Simulation summary

Task: estimate the DFT-r2SCAN result for a Mg interstitial defect (Mg_i) in Lu2W3O12 (space group Pbcn).
Answer: Eb of one added Mg atom -0.19 eV, insertion voltage for a single Mg atom -0.09 V, lattice volume expansion due to a single magnesium interstitial -59.6 Å³ and change in the cell's net magnetic moment due to a single magnesium interstitial 0.00 Bohr magnetons

Q: What does DFT-r2SCAN give for the (010) surface of W3GaAl3Ge2 (space group C2)?
A: The γ_surf is 2.0 J/m^2.

Task: estimate the PET-MAD, by classical dynamics result for Ta3Ga2N (space group P4132) (temperature: 1600).
Answer: mean CLTE, 300 K to 1600 K (MD, universal potential) 9.0 ×10⁻⁶ K⁻¹

Q: What does DFT-r2SCAN give for LaCuGa2 (space group Cmcm)?
A: The net magnetization is 0.0 Bohr magnetons per atom.

Q: What does r²SCAN+rVV10 give for MgRuSb (space group P4/nmm)?
A: The calculated band gap is 0.0 eV.

Task: estimate the r²SCAN+rVV10 result for ZrTi2O (space group Cmmm).
Answer: G-modulus 100 GPa and E 247 GPa

Task: estimate the r²SCAN+rVV10 result for Ca16Mg7FeBi16 (space group P1).
Answer: net magnetization 0.0 Bohr magnetons per atom

Q: What does DFT-r2SCAN give for the (211) face of antiperovskite Co3CuN?
A: The γ_surf is 2.1 J/m^2.

Task: estimate the r²SCAN+rVV10 result for La3BiSe6 (space group Pnnm).
Answer: donor level depth EC − ED (hydrogenic model) 21.4 meV, donor Bohr radius 12.4 Å and total (electronic + ionic) dielectric constant ε0 for screening of a point charge 27.1

Q: What does DFT-PBEsol give for Zr2As3Se (space group P4mm)?
A: The ρ_calc is 7.12 g/cm³, the formation energy ΔEcp relative to the most competing phases is 27 meV atom⁻¹ and the DOS at the Fermi level is 0.22 per eV per atom.

Q: What does DFT-r2SCAN give for a neutral O vacancy (V_O) in TiSn4O10 (space group P-1) (in the oxygen-rich limit)?
A: The defect formation enthalpy ΔHf is 4.4 eV.

Q: What does DFT-r2SCAN give for Cr4Re (space group I4/m)?
A: The calculated band gap is 0.0 eV.